DFT results

[MS0] B3 MgSe: volume = 26 Å³ per atom
[r2SCAN meta-GGA] GaB2Sb3 in P3m1: formation energy = 0.3 eV per atom
[AM05] LaPd4Zn in Cmmm (remark: doubtful: it includes the strain energy of another functional's geometry): formation energy = -0.7 eV per atom
[r2SCAN meta-GGA] Ag4AlTa in F-43m: formation energy = 0.6 eV per atom
[BLYP] K2TiRuC6 in Fm-3m: formation energy = 1.2 eV per atom
[HSE06 hybrid DFT] Pt2CdSi2 in C2/m, cell parameters taken from MgPt2Si2 (remark: without LO-TO splitting): highest zone-center phonon = 439 cm⁻¹
[MACE-MPA-0+D3(BJ) (machine-learned potential)] InLiO2 in R-3m: elastic constant C44 = 40.17 GPa, Poisson's ratio (Hill average) = 0.286, longitudinal speed of sound in a polycrystal = 5.430 km/s, transverse speed of sound in a polycrystal = 2.971 km/s, elastic Debye temperature = 444.7 K
[r2SCAN+D3(BJ)-ATM] Lu3LaSe4F4 in Imm2: formation energy = -3.1 eV per atom
[DFT (PBEsol)] Nb2Cu in P4/nmm, on the lattice of Nb2Au: density of states within about 0.2 eV of the Fermi level = 0.841 states/eV per atom, Drude plasma energy (mean over directions) = 4.601 eV, Drude plasma energy (in the basal plane) = 4.838 eV, Drude plasma energy (along c) = 4.085 eV, resistivity times mean free path, ρλ (mean over directions) = 10.50 10⁻¹⁶ Ω m², resistivity times mean free path, ρλ (in the basal plane) = 9.245 10⁻¹⁶ Ω m²
[r2SCAN meta-GGA] PtW in Amm2 (remark: without LO-TO splitting): highest zone-center phonon = 189 cm⁻¹
[rVV10] Te4Sb3AsCl4 in Cm: formation energy = -0.5 eV per atom
[DFT (PBEsol)] cubic perovskite FeBaO3, at a pressure of 6 GPa: lowest optical phonon at the zone centre (negative if imaginary) = 186.9 cm⁻¹
[SevenNet-0 (machine-learned potential)] HgPb6Se7 in I4/mmm: formation energy = -0.5 eV per atom
[GW (G0W0 from HSE06)] La2Sr3O5Te in P4/mmm: theoretical smallest direct gap = 2.534 eV, median energy of the optical transitions = 7.626 eV
[r2SCAN meta-GGA] Zn3Cu2Pt in P4/mmm: lowest optical phonon at the zone centre (negative if imaginary) = 80.88 cm⁻¹
[r2SCAN meta-GGA] Pd3Cu in P4/mmm: lattice constant a = 2.734 Å, lattice constant c = 7.543 Å, density = 11.27 g/cm³, mean distance to the nearest neighbour = 2.644 Å, mean distance from Pd to its 12 nearest neighbours = 2.733 Å
[r2SCAN meta-GGA] LaNiSb in F-43m: hole mass (harmonic mean over directions) = 0.245 m_e, shear modulus (Hill average) = 37.07 GPa, Young's modulus (Hill average) = 96.94 GPa, elastic constant C11 = 188.2 GPa, elastic constant C12 = 31.72 GPa
[DFT (PBEsol)] AlCuSTe in Cc, under biaxial strain of +3% in the (001) plane, other dimensions fixed: lowest optical phonon at the zone centre (negative if imaginary) = 69.88 cm⁻¹
[PET-MAD-S 1.6+D3(BJ) (machine-learned potential)] ScNaSeTe in R3m: lowest optical phonon at the zone centre (negative if imaginary) = 111.8 cm⁻¹
[rVV10] MgCdZn2O4 in Pmm2: elastic Debye temperature = 360.9 K
[HSE06 hybrid DFT] LaCuSi in I-4m2: density of states within about 0.2 eV of the Fermi level = 0.496 states/eV per atom
[HSE06 hybrid DFT] Mn2Ge in P63/mmc, +1% biaxial strain in the (0001) plane (remark: doubtful; without LO-TO splitting): highest zone-center phonon = 210 cm⁻¹
[HSE06 hybrid DFT] Pt3RhCa2 in R-3m, applied [1-100]–[0001] shear of +4.5%: density of states within about 0.2 eV of the Fermi level = 0.313 states/eV per atom, energy relative to the unstrained cell = 7.428 meV/atom, shear stress = 2.879 GPa
[PET-OMat-S (machine-learned potential)] ScLaS2 in R3m (remark: without LO-TO splitting): highest zone-center phonon = 303 cm⁻¹